Calculated properties

r2SCAN predicts that the (211) surface of Th2Ni2Pd (P4/mbm) (no spin) has a work function Φ of 3.16 eV.

r2SCAN gives the (1 1 1) facet of C15 Mo₂Zr (Fd3̄m, cubic) a work function Φ of 3.09 eV.

r2SCAN predicts that the (1 0 0) facet of fcc B₆Fe₂₃ has a work function Φ of 4.37 eV.

r2SCAN predicts that the (2 1 0) facet of orthorhombic CoMnSi (Pnma, orthorhombic) has a work function Φ of 4.73 eV.